DFT-PBEsol gives rutile TiO2 with 2 Al for Ti and 1 O vacancy in 8 formula units (lowest arrangement found, (110) film at -1% biaxial strain, space group Cm, the ideal rutile cell's axes a ≤ b, single domain at 0 K and fixed strain) (remark: the same calculation in r2SCAN+rVV10 missed its lab check; the cell is polar, so this may be a frozen ferroelectric's response; undoped rutile TiO2 comes out much too soft) a mean static permittivity of 33.6, a static permittivity normal to the film of 25.7, a static permittivity along a of 24.9, a static permittivity along b of 24.9 and a static permittivity along c of 51.0. DFT (r2SCAN) predicts that Pca2₁ ZrO2 with 6.25% Ba on cation sites, compensated by vacancies on 3.12% of O sites ((111) layer biaxially strained by +2%, one Zr30Ba2O62 quasirandom cell, no configurational averaging) (remark: not checked against measurements; the polar phase is strongly distorted) has a mean static permittivity (at fixed strain) of 32.6, a static permittivity normal to the film (at fixed strain) of 33.1, a mean optical permittivity of 4.91, a static permittivity along the long axis a (at fixed strain) of 23.6, a static permittivity along b (at fixed strain) of 32.1 and a static permittivity along the polar axis c (at fixed strain) of 42.1. DFT (r2SCAN) gives Ge-doped t-ZrO2 (P42/nmc, 6.25% Ge on cation sites) (coherent with the (111) plane of the polar phase at 0% biaxial strain, in its own most stable orientation, one SQS supercell (Zr30Ge2O64)) (remark: the same calculation in r2SCAN+rVV10 missed its lab check) a mean static permittivity (at fixed strain) of 43.6, a static permittivity normal to the film (at fixed strain, with its fourfold axis at about 55° to the film's normal) of 44.3, a lowest principal static permittivity (at fixed strain) of 18.9, a middle principal static permittivity (at fixed strain) of 54.1 and a highest principal static permittivity (at fixed strain) of 57.9. DFT (LDA) gives polar orthorhombic (Pca21) HfO2 with Sr on 6.25% of the cation sites and compensating vacancies on 3.12% of the O sites ((111) film at -2% biaxial strain, one quasi-random Hf30Sr2O62 cell) (remark: not checked against measurements) a mean static permittivity (at fixed strain) of 22.1, a static permittivity normal to the film (at fixed strain) of 24.8, a mean optical permittivity of 5.04, a static permittivity along the long axis a (at fixed strain) of 19.1, a static permittivity along b (at fixed strain) of 21.5 and a static permittivity along the polar axis c (at fixed strain) of 25.8. hybrid DFT (HSE06) predicts that tetragonal Hf0.5Zr0.5O2 in P42/nmc with La at 12.5% and Ge at 6.25% of the cation sites and O vacancies at 3.12% of the O sites for charge neutrality (no applied stress, one SQS realization with cell contents Hf13Zr13La4Ge2O62) (remark: the same calculation in r2SCAN+rVV10 missed its lab check; the tetragonal cell is distorted, and is tetragonal only on average; linear only in small fields) has a mean static permittivity (at fixed strain) of 24.9, a lowest principal static permittivity (at fixed strain) of 21.3, a middle principal static permittivity (at fixed strain) of 24.7 and a highest principal static permittivity (at fixed strain) of 28.6. r2SCAN+rVV10 predicts that tetragonal ZrO2 in P42/nmc with La at 3.12% and Gd at 3.12% of the cation sites and O vacancies at 1.56% of the O sites for charge neutrality (no applied stress, one SQS realization with cell contents Zr30LaGdO63) (remark: this method missed its lab check) has a mean static permittivity (at fixed strain) of 46.8, a lowest principal static permittivity (at fixed strain) of 21.1, a middle principal static permittivity (at fixed strain) of 53.0 and a highest principal static permittivity (at fixed strain) of 66.2. DFT-PBEsol predicts that TiO2 in the rutile structure with Pb on 1 of the Ti sites and F on 2 of the O sites in 8 formula units (single-domain Imm2 phase, lowest-energy configuration sampled, clamped at its stress-free lattice, 0 K, parent rutile axes ordered a ≤ b) (remark: the same calculation in r2SCAN+rVV10 missed its lab check; undoped rutile TiO2 comes out much too soft) has a mean static permittivity of 36.4, a static permittivity along a of 36.5, a static permittivity along b of 36.5 and a static permittivity along c of 36.3. DFT-PBEsol gives a perovskite SrTiO3 supercell of 8 formula units with 1 Ti replaced by Ga and another 1 by Nb (lowest-energy configuration found, zero stress, space group P1, pseudocubic axes a ≤ b ≤ c, single-domain response at 0 K and constant strain) (remark: the same calculation in r2SCAN+rVV10 missed its lab check; a very soft mode makes the permittivity uncertain along one axis; functionals disagree over twofold along one direction; the cell is polar, so this may be a frozen ferroelectric's response; omits the quantum motion that keeps real SrTiO3 non-polar) a mean static permittivity of 197, a static permittivity along a of 119, a static permittivity along b of 121 and a static permittivity along c of 350. DFT (LDA) predicts that Y:HfO2, monoclinic P21/c, with Y on 6.25% of cation sites, compensating V_O on 1.56% and uncompensated V_O on 1.56% of O sites (no applied stress, one SQS realization with cell contents Hf30Y2O62) (remark: not checked against measurements) has a mean static permittivity (at fixed strain) of 17.7, a mean optical permittivity of 5.17, a lowest principal static permittivity (at fixed strain) of 14.7, a middle principal static permittivity (at fixed strain) of 18.4 and a highest principal static permittivity (at fixed strain) of 20.0. r2SCAN+rVV10 gives polar orthorhombic Hf0.5Zr0.5O2 with both Ge substitution (3.12% of cation sites) and uncompensated O-site vacancies (1.56% of O sites) (no applied stress, one SQS realization with cell contents Zr16Hf15GeO63) (remark: not checked against measurements) a mean static permittivity (at fixed strain) of 23.9, a mean optical permittivity of 4.94, a static permittivity along the long axis a (at fixed strain) of 22.4, a static permittivity along b (at fixed strain) of 24.5 and a static permittivity along the polar axis c (at fixed strain) of 24.7. r2SCAN+rVV10 gives Pca2₁ HfO2 with 6.25% Sc on cation sites, compensated by vacancies on 1.56% of O sites ((111) layer biaxially strained by +1%, one Hf30Sc2O63 quasirandom cell, no configurational averaging) (remark: not checked against measurements) a mean static permittivity (at fixed strain) of 21.8, a static permittivity normal to the film (at fixed strain) of 20.9, a mean optical permittivity of 4.69, a static permittivity along the long axis a (at fixed strain) of 19.2, a static permittivity along b (at fixed strain) of 23.2 and a static permittivity along the polar axis c (at fixed strain) of 23.1. hybrid DFT (HSE06) gives Ce-substituted Pca2₁ ZrO2, 6.25% of cation sites (no applied stress, one SQS realization with cell contents Zr30Ce2O64) a mean static permittivity (at fixed strain) of 26.1, a static permittivity along the long axis a (at fixed strain) of 21.8, a static permittivity along b (at fixed strain) of 27.8 and a static permittivity along the polar axis c (at fixed strain) of 28.6. DFT-PBEsol gives Ba-alloyed SrTiO3 perovskite with 3 Ba on the Sr sublattice per 4 formula units (lowest arrangement found, (001) film at +1% biaxial strain, space group Pmm2, pseudocubic axes a ≤ b, single domain at 0 K and fixed strain) (remark: the same calculation in r2SCAN+rVV10 missed its lab check; for one orientation of the dopants; the cell is polar, so this may be a frozen ferroelectric's response; omits the quantum motion that keeps real SrTiO3 non-polar) a mean static permittivity of 168, a static permittivity normal to the film of 410, a static permittivity along a of 46.7, a static permittivity along b of 46.7 and a static permittivity along c of 410. DFT-PBEsol gives TiO2 in the rutile structure with Al on 1 of the Ti sites and F on 1 of the O sites in 8 formula units (fully strained single-domain (101) epilayer on MoO2, lowest-energy configuration sampled, SG P1, axes as in ideal rutile, at 0 K and constant strain) (remark: the same calculation in r2SCAN+rVV10 missed its lab check; functionals disagree on how polar it is; for one orientation of the dopants; the cell is polar, so this may be a frozen ferroelectric's response; undoped rutile TiO2 comes out much too soft) a mean static permittivity of 115, a static permittivity normal to the film of 94.4, a static permittivity along a of 69.7, a static permittivity along b of 123 and a static permittivity along c of 153. r2SCAN+rVV10 predicts that N-doped Pca2₁ Hf0.5Zr0.5O2 with N substituting on 3.12% of the anion sublattice and compensating O vacancies on 1.56% of O sites (no applied stress, one SQS realization with cell contents Hf16Zr16O61N2) has a mean static permittivity (at fixed strain) of 22.7, a static permittivity along the long axis a (at fixed strain) of 20.1, a static permittivity along b (at fixed strain) of 23.9 and a static permittivity along the polar axis c (at fixed strain) of 24.1. DFT-PBEsol gives Pca2₁ HfO2 with 6.25% Al on cation sites, compensated by vacancies on 1.56% of O sites ((001) layer biaxially strained by +1%, one Hf30Al2O63 quasirandom cell, no configurational averaging) (remark: not checked against measurements) a mean static permittivity (at fixed strain) of 24.6, a static permittivity normal to the film (at fixed strain) of 26.5, a mean optical permittivity of 5.02, a static permittivity along the long axis a (at fixed strain) of 20.6, a static permittivity along b (at fixed strain) of 26.8 and a static permittivity along the polar axis c (at fixed strain) of 26.5.